Calculated properties

compound	symmetry	method	spin moment of Hf [μB]	spin moment of Co [μB]
B2 HfCo	Pm-3m	PBE0	0.32	1.74